Computed values

crystal; case; theory; remark; IIR per cell (E ⊥ surface) [km/mol]
(101) surface of α-cristobalite SiO2 with 4.9 Q³ silanols/nm²; "band of the bend of OH bonded to Si (the higher in wavenumber of 2 such; one mode per cell) at the reacting site after the step Mg-O-H* + Hf(NMe2)4 → Mg-O-Hf(NMe2)3* + HNMe2 (earlier: MgCp2 binds at O-H and loses Cp as CpH, then H2O replaces the grafted group's Cp with OH, releasing CpH), 1.6 nm² cell"; rev-vdW-DF2; "not checked against measurements; the product may have lower forms"; 21